- GeFBr (Pmn21): rVV10 calculated band gap 2.69 eV
- CaMnAs (P4/nmm): HSE06+D3(BJ) calculated band gap 0.00 eV
- antifluorite Na2Se (Fm-3m): HSE calculated band gap 3.04 eV
- Mg2SnGeSe6 (R3): HSE12s calculated band gap 0.78 eV
- Sn2GeSi (Fmm2), -1.5% biaxial strain in the (100) plane: r²SCAN calculated band gap 0.00 eV
- BaAu2Cu3 (P6/mmm): HSE calculated band gap 0.00 eV
- AgPt2Ga (I4/mmm), in the MgPt2Ga lattice: HSE calculated band gap 0.00 eV
- Hf3C2 (R3m): optB88-vdW calculated band gap 0.00 eV
- Ti3AlB4 (Pmmm): HSE calculated band gap 0.00 eV
- In2Hf2O7 (C2/m): DD-r2SCANH calculated band gap 5.53 eV
- HgZn4SSe4 (R3m), +0.5% (10-10) biaxial strain: r²SCAN calculated band gap 0.64 eV
- Ti3SO5 (P31m): GFN1-xTB (tight binding) calculated band gap 1.02 eV
- Na2BeGeSe2S2 (C2): LDA calculated band gap 2.26 eV
- Ag2HgBr2I2 (P1), -0.75% (010) biaxial strain: PBEsol+D3(BJ) calculated band gap 1.15 eV
- BP (P-6m2): TM calculated band gap 0.00 eV; vs observed: BP (adamantine, F-43m): band gap = 2.0 eV (300 K)
- Ta2NbMoP4 (P3m1): HSE calculated band gap 0.00 eV